Calculations on tetragonal ZnCuSr2O4 in P4/mmm, no. 123 with DFT-r2SCAN yield a calculated least direct gap of 1.07 eV.

Calculations on orthorhombic CdLaCsTe3 in Cmcm, no. 63 with r2SCAN+rVV10 yield a density of 5.40 g/cm³, an energy above competing phases of -20 meV/atom and a cohesive energy of 3.68 eV/atom. Measurements on it find a density of 5.404 g/cm³ (orthorhombic, calculated from X-ray cell).